First-principles data

cubic LiAlO2 in Fd-3m, cubic by r2SCAN => heat of formation -2.96 eV/atom; vs observed: LiAlO2 (γ, P41212): formation enthalpy -1188.7 kJ/mol (298.15 K, solution calorimetry)
Ni2ZrAl in Fm-3m, (111) surface, no spin by r2SCAN => specific surface energy 2.09 J/m²
cubic Sc4Rh7Ge6 in Im-3m, cubic, (111) surface plane by learned potential, on a structure that it relaxed and DFT didn't => MLIP adsorption energy of C (MLIP-relaxed structure, no DFT relaxation) 2.75 eV, adsorption energy of CH3 predicted by a machine-learned interatomic potential on its own optimized structure, with no DFT optimization 0.20 eV, C adsorption energy minus CH3 adsorption energy from a machine-learned potential (geometry optimised with that potential, not DFT) 2.55 eV
GaAs with Zn impurities at 10^18.5 cm⁻³, grown at 900 °C under conditions corresponding to 1 on a scale from anion-poor (0) to anion-rich (1) by our DFT code (r2SCAN) (remark: in holes, at the solubility limit) => log₁₀ of the upper limit on doping in cm⁻³ 20.34
GaN doped to 10^16.5 cm⁻³ with magnesium, grown at 1050 °C in 10^0 bar of hydrogen with the anion chemical potential a fraction 1 of the way from the anion-poor to the anion-rich limit, and subsequently annealed at 650 °C by our DFT code (r2SCAN) (remark: hydrogen from H2 or its compound with the anion, whichever gives it the lower chemical potential) => Fermi level at 300 K 0.230 eV, acceptor level above the valence band maximum 0.218 eV
SrSiO3 in Pm-3m by HSE06 => calculated smallest direct band-gap energy Eg,dir 5.41 eV
hexagonal BN in P-6m2, hexagonal, (11-23) surface plane by r2SCAN+D4 => specific surface energy 3.54 J/m²
rhombohedral KEuO2 in R-3m, rhombohedral by r2SCAN => heat of formation -2.56 eV/atom
trigonal Ti(SO3)(SO4) in P3, trigonal by r2SCAN => cell volume per atom 13.8 A^3/atom
monoclinic SbTe3 in C2, monoclinic by r2SCAN+rVV10 => exfoliation energy per unit area 22.2 meV/Å^2, non-dispersion part of the exfoliation energy 7.3 meV/Å^2
orthorhombic PbSe in Cmcm, orthorhombic by r2SCAN+rVV10 => energy relative to competing phases 35 meV/atom
triclinic UTaO5F in P-1, triclinic by r2SCAN => heat of formation -3.23 eV/atom
rhombohedral PbV2O7 in R-3, rhombohedral by r2SCAN+rVV10 => heat of formation -2.04 eV/atom
Ca3Zr2Ta2N8 in C2/m by HSE06 => calculated E_gap 1.93 eV
Ti(NHMe)4, 150 °C by B3LYP-D3(BJ) energies with OrbMol vibrations in transition-state theory and a hole-coating simulation => decimal logarithm of the fractional coverage on the more slowly coated surface -1.41
hexagonal ThRhP in P-6m2, hexagonal by r2SCAN => density 10.27 g/cc, energy relative to competing phases 7 meV/atom, cohesive energy per atom 6.37 eV/atom, N(EF) 0.31 per eV per atom
cubic MoSeBr in F-43m, cubic by HSE06+D3 => cell volume per atom 20.7 A^3/atom
monoclinic GaTe in C2/m, (20-1) surface by r2SCAN+rVV10 => semilocal ionisation potential IP = E_vac − EV 4.74 eV, E_vac − E_CBM (semilocal DFT) 3.58 eV; vs observed: GaTe (C2/m): ionisation energy 4.95 eV
orthorhombic PrPt in Cmcm, orthorhombic, (010) surface plane by r2SCAN => ΔE_ads of undissociated CH4 at the r²SCAN level -0.16 eV
ZrN-gated HfO2/SiO2 bilayer (2.3 nm/0.7 nm) containing 2 cap-plane Al along with 3 O-plane and 4 contact-plane vacancies by VASP (PBE) => gate-source threshold voltage 0.518 V, channel sheet density Ns 2.31 10¹²/cm², effective work function 4.73 eV
orthorhombic ordered In0.5Al1.5O3 in Pna21, orthorhombic by HSE06 => calculated E_gap 5.18 eV
CdI2-type MgI2 in P-3m1, trigonal by r2SCAN+rVV10 => density 4.49 g/cc, energy relative to competing phases -654 meV/atom, cohesive energy per atom 2.80 eV/atom; vs observed: density 4.43 g/cm³ (observed density), cohesive energy 174.3 kcal/mol (298 K)
orthorhombic TiIr in Cmcm, orthorhombic, (111) surface plane by PBE => specific surface energy 1.94 J/m²
WSe2 with Nb impurities at 10^20.65 cm⁻³, grown at 1100 °C under conditions corresponding to 0.6 on a scale from anion-poor (0) to anion-rich (1) by HSE06 with PBEsol spin-orbit shift => acceptor level above the valence band maximum 0.139 eV
trigonal RbKLiP in P-3m1, trigonal by r2SCAN+rVV10 => cell volume per atom 28.8 A^3/atom
cubic ScW2 in Fd-3m, cubic by PBEsol => heat of formation 0.06 eV/atom
cubic MgPtIn in F-43m, cubic by r2SCAN => heat of formation -0.69 eV/atom
LuOCl in P4/nmm by r2SCAN+D4 => density 7.87 g/cc, energy relative to competing phases 60 meV/atom
rhombohedral KCa(N3)3 in R-3m, rhombohedral by an estimate of Eu²⁺'s light (r2SCAN+U ΔSCF and a learned potential's force constants, scaled to measurement) => Eu²⁺ 5d-4f PL energy (est.) 1.93 eV
Bi(IO3)2Br in C2, (10-1) surface, against: InP by r2SCAN+rVV10 => semilocal ionisation potential IP = E_vac − EV 7.19 eV, E_vac − E_CBM (semilocal DFT) 4.22 eV
monoclinic PdAu5Cd in Cm, monoclinic, (112) surface plane by r2SCAN => ΔE_ads of undissociated H2 at the r²SCAN level -0.16 eV
orthorhombic ZrNi2Cu2Al8 in Fmmm, orthorhombic, H_i by r2SCAN => E_bind (single H interstitial) -0.63 eV, relaxation volume Ω_rel of an interstitial hydrogen atom 2.3 Å3, ΔM_tot of the cell on adding one H atom 0.00 μB